Calculated properties

Within r2SCAN+DMFT on the frontier bands at 600 K, Cs4CrSe4 (P42/nmc) is found to have an instantaneous m_loc along one axis (DMFT, frontier bands) of 2 μB.
monoclinic LiHoW2O8 (#13) was studied in HSE (remark: 4f levels left out), where its calculated band gap Eg equals 5.08 eV.
The (110) surface of CaFe4B4 (P42/n) was studied in r²SCAN, where its work function Φ equals 2.70 eV.
Within r2SCAN+DMFT at 600 K with U = 4.9 eV and a fixed double counting, paramagnetic, Ti2VPt5 (P4/mmm) (u: 4.9, double counting: fixed, bands: r2scan, kelvin: 600) is found to have a charge gap of the paramagnetic DMFT solution of 0.0 eV, a largest long-lived local moment along one axis in paramagnetic DMFT of 1.23 μB and a largest equal-time local moment ⟨m_z²⟩^(1/2) from dynamical mean-field theory (DMFT) of 2.194 μB.
rhombohedral InGeSe (#166) was studied in r²SCAN, where its calculated band gap Eg equals 0.45 eV.
TiHg (P4/mmm) was studied in r²SCAN, where its shear modulus equals 52 GPa and its elastic modulus equals 136 GPa.
Within r²SCAN, B1 LaSe is found to have a crystallographic density Dx of 6.35 g/cc, a signed distance to the hull of all other phases (positive above) of -113 meV/atom and a N(EF) of 0.62 per eV per atom.
Zn2TeS (P-4m2) was studied in HSE06+D3, where its HSE06 bulk modulus equals 66 GPa, its shear modulus (HSE06) equals 29 GPa, its elastic modulus E at the HSE06 level equals 75 GPa, its average acoustic velocity equals 2.619 km/s and its G_min equals 17.8 GPa.
orthorhombic Sc4BiS2 (#63) was studied in r²SCAN, where its crystallographic density Dx equals 5.15 g/cc, its signed distance to the hull of all other phases (positive above) equals 9 meV/atom, its atomisation energy per atom equals 4.96 eV/atom and its N(EF) equals 0.38 per eV per atom.
cubic antiperovskite Ca3BiN was studied in AFQMC on the volume (against r2SCAN), where its AFQMC volume correction equals 0.0 %.
monoclinic Rb3BS3 (#14) was studied in diffusion Monte Carlo on cohesion (with LDA's fixed nodes), where its atomisation energy per atom calculated with diffusion QMC equals 3.73 eV/atom.
Within r2SCAN+U, BiFeO4 (I41md) is found to have a volume of 12.1 Å^3/atom.
Within HSE, monoclinic Pr5Ru2O12 (#12) (remark: 4f levels left out) is found to have a calculated band gap Eg of 1.99 eV.
Within HSE, tetragonal AgMg2InTe4 (#121) is found to have a calculated lowest direct bandgap of 2.01 eV and a calculated band gap with SOC of 1.75 eV.
As measured, SrTeO3 (phase not stated) has a density of 4.82 g/cm³. monoclinic SrTeO3 (#11) was studied in r²SCAN, where its crystallographic density Dx equals 5.28 g/cc, its signed distance to the hull of all other phases (positive above) equals 32 meV/atom and its atomisation energy per atom equals 4.59 eV/atom.
Within the RPA on the bulk modulus (on r2SCAN's orbitals), orthorhombic ThNi5P2 (#71) is found to have a bulk modulus in the random-phase approximation of 172 GPa.